Computed values

ferroelectric lithium metatantalate, neutral Ta vacancy, 40-atom cell, from the pure elements by PBE → E_form 17.70 eV
Zr3Si3N8 (space group R3), neutral N vacancy (next to 1 Si), 28-atom cell, from the pure elements by PBEsol → E_form 3.22 eV
HfTi2N3 (space group P-3m1), neutral Hf vacancy, 24-atom cell, from the pure elements by PET-OMAD-S (machine-learned potential) → E_form 2.93 eV
Mg7Al intermetallic (space group P-6m2), neutral Al vacancy, 48-atom cell, Al-rich by PBEsol (remark: doubtful) → E_form 0.58 eV
Si2GeN4 (space group P1), neutral Ge interstitial, 28-atom cell, from the pure elements by PBEsol → E_form 4.28 eV
Zr3GeO8 (space group I-42m), neutral Zr vacancy (8-fold site), 24-atom cell, from the pure elements by MACE-MPA-0+D3(BJ) (machine-learned potential) → E_form 16.25 eV
Hf2Zr3CN4 (space group Cm), neutral Zr vacancy (site 1 of 3), 30-atom cell, from the pure elements by r2SCAN → E_form 5.20 eV
SbNi2AlO6 (space group R3), neutral Al vacancy, 40-atom cell, from the pure elements by PBE (remark: doubtful) → E_form 7.73 eV
TiWCP (space group P-6m2), neutral C vacancy, 32-atom cell, from the pure elements by PET-OMAD-S (machine-learned potential) → E_form 1.22 eV
ordered Ge0.2Si0.8 (space group R3m), neutral Si vacancy (site 3 of 8), 30-atom cell, Ge-rich by PBEsol (remark: doubtful) → E_form 2.71 eV
NiAg2Al3 (space group P4/mmm), neutral Ag-on-Ni antisite, 24-atom cell, from the pure elements by LAK (remark: doubtful: it includes the strain energy of another functional's geometry) → E_form 2.51 eV
ScTiN2 (space group R-3m), neutral Sc vacancy, 28-atom cell, from the pure elements by PBE (remark: doubtful: it includes the strain energy of another functional's geometry) → E_form 3.94 eV
cubic lanthanum sesquioxide, neutral O vacancy, 40-atom cell, La-rich by LDA (remark: doubtful: it includes the strain energy of another functional's geometry) → E_form 0.56 eV
copper zinc sulfide (CuZnS2) (space group P-4m2), neutral antisite Zn on the Cu sublattice, 32-atom cell, from the pure elements by PET-OMAD-S (machine-learned potential) → E_form -1.21 eV
gallium aluminum arsenide (Ga2AlAs3) (space group Cm), neutral antisite Ga on the As sublattice (next to 1 Al and 3 Ga), 30-atom cell, from the pure elements by PBEsol (remark: doubtful) → E_form 2.17 eV
HfZr3O8 (space group P-4m2), neutral O vacancy (site 3 of 4), 48-atom cell, from the pure elements by SevenNet-0 (machine-learned potential) → E_form 5.48 eV